Simulation summary

4H-carborundum, V_Si–N_C complex, hk configuration, C(h) and Si(k) sites, total magnetic moment 1 μ_B for q = -2 and 0 μ_B for q = -3 by HISS (remark: such values missed their lab check) → relaxation energy in charge state -2, from the equilibrium geometry of charge state -3 0.46 eV, S (q = -2, from the q = -3 geometry) 6.0, effective vibrational energy ħΩ of the charge -2 state along the -2/-3 configuration coordinate 70 meV, relaxation energy in charge state -3, from the equilibrium geometry of charge state -2 0.48 eV, S (q = -3, from the q = -2 geometry) 6.0, effective vibrational energy ħΩ of the charge -3 state along the -2/-3 configuration coordinate 74 meV
α-aluminium oxide, Agᵢ, total magnetic moment 2 μB for q = +3 and 1 μB for q = +2 by HISS (remark: the same atoms are lower as another defect; such values missed their lab check) → relaxation energy in charge state +3, from the equilibrium geometry of charge state +2 1.23 eV, S (q = +3, from the q = +2 geometry) 17, effective vibrational energy ħΩ of the charge +3 state along the +3/+2 configuration coordinate 63 meV, relaxation energy in charge state +2, from the equilibrium geometry of charge state +3 1.33 eV, S (q = +2, from the q = +3 geometry) 18, effective vibrational energy ħΩ of the charge +2 state along the +3/+2 configuration coordinate 65 meV
monoclinic hafnium dioxide (space group P2₁/c), V_Hf–W_Hf complex, total magnetic moment 0 μB for q = 0 and 1 μB for q = -1 by DD-r2SCAN (remark: one charge is never the lowest (negative U); such values missed their lab check) → relaxation energy in charge state -1, from the equilibrium geometry of charge state 0 3.31 eV